First-principles data

PET-MAD-S 1.6 (machine-learned potential) predicts that the (001) surface of α-ZnP2 in P43212 (13.8 Å film) has a surface energy per unit area of 0.64 J/m². MACE-MPA-0 (machine-learned potential) gives the Ag2In (11-20) surface in R-3m, No. 166 (film thickness 4.7 Å) a surface energy per unit area of 0.57 J/m². GGA-PBEsol predicts that the wurtzite aluminum arsenide (10-10) surface in P63mc, No. 186 (film thickness 6.9 Å) has a surface energy per unit area of 0.70 J/m². GGA-PBEsol gives the Sc4AlN5 (1 0 0) surface in C2/m, No. 12 (film thickness 4.5 Å) a surface energy per unit area of 3.64 J/m². PET-OMat-S (machine-learned potential) gives the MoAl5 (10-10) surface in P6322, No. 182 (film thickness 8.5 Å) a surface energy per unit area of 1.91 J/m². MEAM (force field) predicts that the CoNiAl2 (1 1 0) surface in P4/mmm, No. 123 (film thickness 6.0 Å) has a surface energy per unit area of 1.49 J/m². DFT-LDA predicts that the CoAl3 (1 1 0) surface in P4/mmm, No. 123 (film thickness 5.8 Å) (remark: doubtful: it includes the strain energy of another functional's geometry) has a surface energy per unit area of 1.85 J/m². DFT-LDA gives the PdNiGe2 (1 1 0) surface in Pmm2, No. 25 (film thickness 7.3 Å) (remark: doubtful: it includes the strain energy of another functional's geometry) a surface energy per unit area of 1.01 J/m².